Relaxed structures from a DFT study of interstitial Be at the Ga core of the 90° Shockley partial in GaAs (F-43m)

They can include metastable forms and reference structures, such as a clean host or a free molecule. Learned potentials proposed many of the starting structures, and made any amorphous part.

The defect in the dipole's cell (As288BeGa288, charge +1, net moment 1 μB), relaxed in r2SCAN:
577
Lattice="19.6274 -19.6999 0.0151 21.968 19.6999 -0.0305 0 0 16.0337" pbc="T T T"
As 20.42 -16.825 0.01
As 15.674 -13.536 0.011
As 22.611 -13.532 0.007
Ga 17.992 -12.712 0.012
As 10.979 -10.261 0.017
As 17.964 -10.251 0.009
As 24.871 -10.227 0.002
Ga 20.282 -9.432 0.008
As 20.321 -6.974 0.008
As 27.198 -6.989 0.001
Ga 29.503 -6.2 0.016
Ga 8.59 -6.137 0.008
Ga 15.702 -6.149 0.002
Ga 22.638 -6.148 0.005
As 8.496 -3.675 0
As 22.762 -3.691 0.004
As 29.555 -3.75 0.005
Ga 3.805 -2.873 0.005
Ga 18.197 -2.87 0.004
Ga 25.084 -2.862 -0.004
As 18.545 -0.426 0
Ga 1.102 0.417 0.015
Ga 7.865 0.397 0.007
As 35.441 2.817 0.003
As 21.145 2.872 0.001
As 14.337 3.02 0.012
Ga 23.481 3.706 -0.002
Ga 37.747 3.704 -0.011
Ga 16.644 3.761 0.016
As 30.6 6.096 0.023
As 16.706 6.189 0.011
As 23.584 6.161 0
Ga 32.937 6.946 -0.003
Ga 19.007 6.994 0.003
Ga 25.917 6.971 0.002
As 12.129 9.4 -0.006
As 19.021 9.437 0.003
As 25.947 9.433 -0.003
Ga 14.428 10.201 0.024
Ga 28.272 10.25 0.005
Ga 21.321 10.263 -0.005
As 21.28 12.716 -0.011
As 28.243 12.717 -0.013
Ga 16.685 13.467 -0.012
Ga 23.582 13.538 -0.015
As 23.472 15.994 -0.025
Ga 18.848 16.797 -0.022
As 3.443 -0.42 0.054
Ga 30.591 3.607 0.071
As 14.403 12.636 0.058
Ga 31.863 -3.011 0.18
Ga 14.054 0.626 0.226
As 32.41 -0.632 0.652
Ga 11.756 0.539 1.083
As 34.714 -0.603 1.773
Ga 12.174 -6.067 1.945
As 12.233 -3.567 1.857
As 28.781 -0.47 1.95
Ga 24.326 0.424 1.946
Ga 8.684 7.025 1.944
As 16.976 -16.821 2.014
Ga 19.274 -15.985 2.016
As 19.163 -13.532 2.013
As 26.029 -13.486 1.991
Ga 14.465 -12.752 2.016
Ga 21.463 -12.708 2.01
As 14.464 -10.267 2.009
As 21.434 -10.255 2.009
As 28.303 -10.25 1.991
Ga 30.614 -9.5 2.003
Ga 9.816 -9.407 2.025
Ga 16.797 -9.439 2.015
Ga 23.733 -9.424 2.009
As 30.606 -7.077 2.006
As 16.84 -6.969 2.019
As 23.767 -6.975 2.008
As 9.827 -6.91 2.007
Ga 19.177 -6.155 2.014
Ga 26.073 -6.168 2.003
As 5.02 -3.674 2.019
As 19.308 -3.694 2.019
As 26.169 -3.715 2
Ga 35.112 -3.015 2.002
Ga 21.647 -2.856 2.006
Ga 28.475 -2.924 2.009
Ga 7.337 -2.814 2.039
Ga 14.689 -2.832 1.984
As 21.968 -0.41 1.995
Ga 4.605 0.439 2.039
Ga 17.54 0.419 2.035
Ga 39.277 0.425 1.977
As 4.216 2.884 1.997
As 10.885 2.862 1.981
As 17.723 2.873 2.012
As 24.639 2.871 1.992
Ga 34.153 3.56 2.008
Ga 20.033 3.706 2.009
Ga 27.016 3.664 2
Ga 6.454 3.784 1.953
Ga 13.199 3.768 2.027
As 27.089 6.135 2.001
As 34.099 6.066 1.993
As 13.24 6.197 2.014
As 20.131 6.158 2.007
Ga 29.438 6.934 2.035
Ga 15.559 6.965 2.016
Ga 22.443 6.988 2.005
As 15.57 9.403 2.026
As 22.473 9.445 2.001
As 29.461 9.424 2.009
Ga 17.864 10.234 2.008
Ga 24.789 10.268 1.999
As 17.828 12.681 2.004
As 24.761 12.73 1.992
Ga 20.114 13.52 1.994
Ga 27.077 13.56 1.993
As 20.006 15.972 1.982
Ga 22.284 16.814 1.978
As 21.969 19.272 1.983
Ga 32.894 -6.296 2.1
As 6.992 -0.353 2.139
As 15.246 -0.416 2.062
As 31.71 2.761 2.119
As 32.863 -3.873 2.2
Ga 31.052 0.372 2.406
Be 10.27 1.009 3.175
As 11.836 -0.439 3.654
Ga 11.126 -2.848 3.928
As 38.104 -0.432 3.931
Ga 27.66 0.392 3.925
Ga 35.721 0.405 3.881
As 20.431 -16.822 4.019
Ga 22.711 -15.98 4.021
As 15.673 -13.546 4.016
As 22.608 -13.534 4.017
Ga 17.991 -12.719 4.016
Ga 24.891 -12.702 4.013
As 10.98 -10.271 4.024
As 17.968 -10.26 4.014
As 24.859 -10.262 4.012
Ga 27.155 -9.468 4.002
Ga 13.301 -9.402 4.004
Ga 20.285 -9.439 4.014
As 20.326 -6.982 4.013
As 27.159 -7.038 4.007
As 13.324 -6.907 3.982
Ga 29.468 -6.32 4.009
Ga 15.681 -6.122 4.021
Ga 22.639 -6.15 4.01
Ga 8.666 -6.045 4.019
As 29.466 -3.909 3.998
As 36.239 -3.765 4.026
As 15.784 -3.651 4.032
As 22.761 -3.696 4.006
As 8.671 -3.527 4.014
Ga 3.787 -2.875 4.013
Ga 18.171 -2.853 4.021
Ga 25.079 -2.874 4.002
As 3.454 -0.418 4.007
As 25.352 -0.423 3.982
Ga 1.127 0.424 3.995
Ga 14.145 0.444 4.04
Ga 20.879 0.424 4.03
As 28.152 2.822 4.026
As 14.305 2.891 4
As 21.158 2.874 4.01
As 35.416 2.85 3.999
As 7.522 3.062 4.009
Ga 16.616 3.703 4.015
Ga 23.495 3.703 4
Ga 37.746 3.694 3.981
Ga 9.774 3.92 4.031
As 16.685 6.148 4.019
As 23.598 6.164 4.003
As 9.84 6.313 3.964
Ga 32.938 6.932 4.005
Ga 12.151 7.04 4.015
Ga 18.99 6.971 4.009
Ga 25.93 6.984 4.002
As 19.013 9.419 4.008
As 12.133 9.457 4.012
As 25.969 9.454 4
Ga 14.445 10.205 4.037
Ga 21.313 10.254 4.005
Ga 28.3 10.287 4.006
As 21.275 12.708 3.999
As 28.3 12.775 3.994
Ga 16.69 13.489 4.015
Ga 23.576 13.533 3.994
As 23.462 15.988 3.984
Ga 18.855 16.817 3.981
As 18.528 -0.409 4.084
Ga 8.099 0.693 4.127
Ga 30.576 3.598 4.118
As 30.596 6.088 4.064
As 14.424 12.629 4.068
Ga 31.688 -3.038 4.199
As 31.183 -0.646 4.697
Ga 10.489 0.626 5.527
As 28.871 -0.611 5.788
As 34.795 -0.474 5.932
Ga 39.264 0.418 5.94
As 16.957 -16.826 6.02
Ga 19.263 -15.995 6.022
As 19.155 -13.54 6.024
As 26.03 -13.471 6.037
Ga 14.502 -12.711 6.019
Ga 21.457 -12.716 6.025
As 21.426 -10.262 6.022
As 14.482 -10.24 6.006
As 28.305 -10.235 6.015
Ga 30.612 -9.47 6.035
Ga 9.816 -9.411 6.028
Ga 16.812 -9.429 6.016
Ga 23.725 -9.434 6.016
As 16.853 -6.967 6.011
As 23.754 -6.988 6.017
As 30.605 -7.046 6.036
As 9.825 -6.915 6.025
Ga 19.187 -6.154 6.015
Ga 26.06 -6.196 6.014
Ga 12.172 -6.082 6.007
As 26.132 -3.753 6.014
As 5.015 -3.683 6.009
As 19.318 -3.699 6.012
As 12.234 -3.585 6.003
Ga 28.431 -3.008 5.982
Ga 21.656 -2.863 6.013
Ga 35.08 -2.934 6.012
Ga 7.324 -2.809 5.999
As 6.877 -0.355 5.992
As 21.987 -0.417 6.022
Ga 4.542 0.439 6.003
Ga 24.308 0.434 6.004
As 4.216 2.89 6.014
As 17.703 2.867 6.025
As 24.623 2.88 6.013
As 10.937 2.996 5.952
Ga 20.026 3.694 6.012
Ga 26.984 3.692 6.004
Ga 34.23 3.679 6.035
Ga 13.257 3.751 6.011
As 34.151 6.144 6.01
As 13.26 6.187 6.007
As 20.126 6.152 6.013
As 27.078 6.155 6.013
Ga 8.69 7.038 6
Ga 15.568 6.973 6.027
Ga 22.442 6.98 6.007
Ga 29.423 6.961 6.043
As 15.578 9.408 6.038
As 22.474 9.439 6.006
As 29.455 9.441 6.018
Ga 17.874 10.23 6.013
Ga 24.79 10.261 6.004
As 17.841 12.673 6.008
As 24.76 12.724 5.996
Ga 20.12 13.532 6.002
Ga 27.076 13.552 5.994
As 20.013 15.987 5.989
Ga 22.294 16.826 5.988
As 21.993 19.286 5.968
Ga 32.903 -6.281 6.082
As 32.868 -3.854 6.144
Ga 14.65 -2.793 6.053
Ga 17.337 0.423 6.076
As 31.905 2.814 6.133
Ga 6.453 3.801 6.053
As 14.93 -0.339 6.199
Ga 32.539 0.421 6.412
As 10.169 -0.425 7.703
Ga 10.828 -2.838 7.914
Ga 27.879 0.407 7.897
Ga 35.924 0.378 7.907
As 20.426 -16.825 8.028
Ga 22.706 -15.988 8.035
As 15.675 -13.535 8.028
As 22.615 -13.532 8.028
Ga 17.993 -12.712 8.03
Ga 24.888 -12.659 8.032
As 10.978 -10.261 8.037
As 17.965 -10.251 8.026
As 24.871 -10.222 8.025
Ga 13.31 -9.429 8.014
Ga 20.283 -9.432 8.026
Ga 27.174 -9.423 8.02
As 13.354 -6.952 7.991
As 20.322 -6.974 8.026
As 27.198 -6.983 8.022
Ga 29.504 -6.198 8.035
Ga 8.592 -6.132 8.029
Ga 15.702 -6.147 8.017
Ga 22.639 -6.149 8.023
As 36.229 -3.788 8
As 8.503 -3.666 8.025
As 15.831 -3.688 8.012
As 22.762 -3.692 8.022
As 29.554 -3.749 8.023
Ga 3.82 -2.861 8.026
Ga 18.194 -2.87 8.019
Ga 25.084 -2.864 8.015
As 3.512 -0.404 8.047
As 18.535 -0.425 8.02
As 25.487 -0.423 7.955
As 38.23 -0.437 7.97
Ga 1.147 0.421 8.017
Ga 20.859 0.425 8.005
As 28.182 2.85 7.987
As 35.442 2.819 8.02
As 7.613 2.913 8.011
As 21.145 2.872 8.02
As 14.367 3.006 8.034
Ga 23.481 3.707 8.015
Ga 37.748 3.705 8.006
Ga 9.853 3.802 7.999
Ga 16.653 3.763 8.028
As 30.6 6.096 8.041
As 9.839 6.227 7.984
As 16.716 6.193 8.03
As 23.584 6.162 8.017
Ga 32.936 6.946 8.015
Ga 12.14 7 8.013
Ga 19.013 6.999 8.02
Ga 25.917 6.973 8.019
As 12.135 9.423 8.01
As 19.028 9.443 8.02
As 25.948 9.436 8.014
Ga 14.435 10.214 8.042
Ga 21.327 10.269 8.011
Ga 28.274 10.253 8.022
As 21.287 12.723 8.006
As 28.246 12.722 8.007
Ga 16.689 13.474 8.005
Ga 23.59 13.547 8.002
As 23.485 16.003 7.991
Ga 18.851 16.8 7.994
Ga 7.881 0.447 8.058
Ga 30.589 3.606 8.089
As 14.407 12.647 8.075
Ga 31.862 -3.01 8.197
Ga 13.897 0.625 8.288
As 32.406 -0.632 8.669
Ga 11.664 0.621 9.335
As 34.713 -0.601 9.789
As 12.247 -3.581 9.874
As 16.976 -16.821 10.029
Ga 19.274 -15.986 10.033
As 19.164 -13.533 10.03
As 26.037 -13.492 10.015
Ga 14.465 -12.752 10.033
Ga 21.464 -12.709 10.03
As 14.463 -10.267 10.026
As 21.434 -10.256 10.028
As 28.305 -10.249 10.017
Ga 30.615 -9.496 10.026
Ga 9.814 -9.401 10.043
Ga 16.796 -9.438 10.031
Ga 23.733 -9.423 10.032
As 30.607 -7.074 10.026
As 16.838 -6.968 10.035
As 23.766 -6.974 10.028
As 9.827 -6.904 10.028
Ga 19.175 -6.153 10.03
Ga 26.074 -6.17 10.027
Ga 12.176 -6.069 9.96
As 5.027 -3.673 10.038
As 19.304 -3.693 10.035
As 26.168 -3.716 10.02
Ga 35.113 -3.012 10.019
Ga 21.643 -2.856 10.022
Ga 28.474 -2.926 10.027
Ga 14.688 -2.813 9.995
As 28.778 -0.471 9.966
As 21.965 -0.409 10.009
Ga 17.507 0.417 10.049
Ga 24.322 0.424 9.961
Ga 39.29 0.426 9.984
As 4.227 2.876 10.019
As 10.969 2.928 9.952
As 17.719 2.871 10.031
As 24.636 2.872 10.011
Ga 34.153 3.56 10.025
Ga 20.026 3.703 10.027
Ga 27.014 3.665 10.017
Ga 6.469 3.773 9.996
Ga 13.209 3.833 10.006
As 27.088 6.136 10.018
As 34.099 6.066 10.011
As 13.273 6.246 10.031
As 20.131 6.157 10.024
Ga 8.693 7.026 9.986
Ga 15.58 6.994 10.034
Ga 22.442 6.988 10.022
As 15.584 9.425 10.042
As 22.474 9.445 10.018
As 29.461 9.426 10.026
Ga 17.875 10.248 10.025
Ga 24.789 10.269 10.017
As 17.835 12.693 10.02
As 24.763 12.731 10.01
Ga 20.12 13.527 10.01
Ga 27.079 13.563 10.015
As 20.011 15.978 9.997
Ga 22.29 16.818 9.992
As 21.987 19.276 9.98
Ga 32.895 -6.293 10.119
Ga 7.343 -2.8 10.072
As 15.216 -0.401 10.07
Ga 4.645 0.43 10.068
As 31.709 2.76 10.136
Ga 29.437 6.935 10.051
As 32.863 -3.87 10.218
As 7.029 -0.341 10.189
Ga 31.048 0.372 10.423
As 11.767 -0.378 11.643
Ga 11.18 -2.766 11.926
As 38.112 -0.431 11.94
Ga 27.657 0.393 11.939
Ga 35.726 0.404 11.894
As 20.427 -16.825 12.035
Ga 22.71 -15.988 12.036
As 15.672 -13.546 12.033
As 22.61 -13.539 12.034
Ga 17.991 -12.719 12.032
Ga 24.896 -12.708 12.031
As 10.979 -10.269 12.04
As 17.966 -10.259 12.031
As 24.861 -10.267 12.031
Ga 27.159 -9.478 12.03
Ga 13.3 -9.399 12.021
Ga 20.283 -9.438 12.03
As 20.324 -6.981 12.029
As 27.16 -7.046 12.03
As 13.323 -6.907 11.999
Ga 29.468 -6.324 12.03
Ga 15.679 -6.118 12.036
Ga 22.637 -6.148 12.028
Ga 8.669 -6.016 12.037
As 29.466 -3.912 12.016
As 36.239 -3.764 12.041
As 22.759 -3.695 12.023
As 15.779 -3.65 12.044
As 8.697 -3.502 12.037
Ga 3.781 -2.882 12.028
Ga 18.164 -2.852 12.037
Ga 25.077 -2.872 12.019
As 3.443 -0.426 12.014
As 25.349 -0.422 11.998
Ga 1.123 0.421 12.005
Ga 20.876 0.424 12.043
As 28.151 2.823 12.042
As 35.417 2.849 12.015
As 14.284 2.873 11.988
As 21.152 2.874 12.029
As 7.564 3.005 12.012
Ga 16.584 3.691 12.026
Ga 23.49 3.703 12.019
Ga 37.746 3.694 11.997
Ga 9.844 3.813 11.976
As 16.683 6.141 12.033
As 9.846 6.238 11.976
As 23.596 6.164 12.021
Ga 32.938 6.934 12.022
Ga 12.136 7.028 12.029
Ga 18.986 6.966 12.026
Ga 25.929 6.984 12.019
As 12.13 9.449 12.032
As 19.012 9.416 12.024
As 25.969 9.455 12.017
Ga 21.311 10.251 12.022
Ga 28.3 10.292 12.023
As 21.272 12.705 12.015
As 28.305 12.779 12.012
Ga 16.689 13.489 12.031
Ga 23.572 13.529 12.01
As 23.456 15.983 12
Ga 18.857 16.817 11.996
As 18.529 -0.409 12.088
Ga 14.059 0.405 12.05
Ga 30.576 3.599 12.135
As 30.595 6.089 12.081
Ga 14.441 10.203 12.053
As 14.423 12.627 12.085
Ga 31.686 -3.041 12.218
Ga 8.058 0.616 12.272
As 31.18 -0.646 12.717
Ga 10.297 0.599 13.297
As 28.869 -0.612 13.801
As 34.798 -0.475 13.946
As 16.954 -16.828 14.037
Ga 19.259 -15.996 14.037
As 19.153 -13.54 14.039
As 26.034 -13.497 14.048
Ga 14.502 -12.709 14.037
Ga 21.455 -12.717 14.037
As 21.425 -10.263 14.037
As 28.31 -10.273 14.034
As 14.48 -10.238 14.024
Ga 9.815 -9.406 14.043
Ga 16.81 -9.427 14.033
Ga 23.724 -9.434 14.03
As 16.851 -6.966 14.027
As 23.752 -6.987 14.033
As 9.826 -6.911 14.038
Ga 19.185 -6.153 14.032
Ga 26.059 -6.195 14.031
Ga 12.171 -6.068 14.021
As 26.131 -3.752 14.03
As 4.995 -3.708 14.024
As 19.316 -3.698 14.028
As 12.229 -3.576 14.016
Ga 28.43 -3.01 13.999
Ga 21.654 -2.862 14.03
Ga 35.08 -2.936 14.028
Ga 7.297 -2.826 14.012
As 21.987 -0.416 14.037
Ga 24.308 0.436 14.021
Ga 39.26 0.415 13.955
As 4.212 2.877 14.026
As 10.934 2.904 13.953
As 17.687 2.868 14.04
As 24.623 2.881 14.029
Ga 13.217 3.723 13.99
Ga 20.014 3.692 14.031
Ga 26.984 3.693 14.021
Ga 6.462 3.769 14.024
As 20.121 6.149 14.031
As 34.151 6.145 14.026
As 13.256 6.165 14.016
As 27.078 6.156 14.03
Ga 8.705 6.988 14.002
Ga 15.557 6.964 14.036
Ga 22.437 6.975 14.025
As 22.468 9.433 14.024
As 29.456 9.442 14.034
Ga 17.869 10.225 14.028
Ga 24.784 10.252 14.02
As 17.838 12.668 14.024
As 24.749 12.711 14.013
Ga 20.116 13.527 14.018
Ga 27.063 13.536 14.008
As 20.009 15.983 14.006
Ga 22.288 16.823 14.004
As 21.985 19.282 13.98
Ga 30.609 -9.483 14.053
As 30.604 -7.056 14.055
Ga 32.901 -6.286 14.099
Ga 14.642 -2.805 14.071
As 6.739 -0.412 14.062
Ga 4.458 0.417 14.051
Ga 17.356 0.422 14.082
As 31.906 2.814 14.149
Ga 34.231 3.679 14.051
Ga 29.423 6.962 14.059
As 15.574 9.4 14.053
As 32.868 -3.858 14.162
As 14.967 -0.355 14.177
Ga 32.541 0.421 14.428
As 10.152 -0.426 15.599
Ga 10.808 -2.813 15.918
Ga 27.883 0.408 15.914
Ga 35.924 0.375 15.924
Ga 9.803 3.727 15.95
Ga 22.701 -15.986 16.038
Ga 24.887 -12.665 16.032
Ga 13.309 -9.424 16.033
Ga 27.175 -9.43 16.025
As 13.351 -6.945 16.007
As 36.227 -3.793 16.017
As 15.832 -3.689 16.03
As 25.49 -0.421 15.969
As 38.229 -0.439 15.989
Ga 20.867 0.424 16.023
As 7.57 2.868 16.013
As 28.184 2.85 16.003
As 9.841 6.165 16.008
Ga 12.132 6.971 16.017
